Computed values

The reaction B-O + HBr → B-Br + H-O of one molecule with one B-O bond in BPSG (Si₂₈B₆P₄O₇₅ model, Si:B:P = 14:3:2) (at a representative 1.36 Å B–O bond, attacked B coordinated by 3 O, leaving O by 1 B and 1 Si, B–O–Si angle 137°) was studied in r²SCAN on r²SCAN+rVV10 geometries (remark: the same calculation in r2SCAN+rVV10 missed its lab check on reaction energies; the glass is a bond-switching model; the attacked bond doesn't fully break), where its energy of the product minus that of the free molecule plus the empty glass equals 0.77 eV.